First-principles data

Formula	Space group	Theory	Remark	Formation energy [eV/atom]
InGa3Al2N6	P3m1	SCAN	doubtful: it includes the strain energy of another functional's geometry	-0.78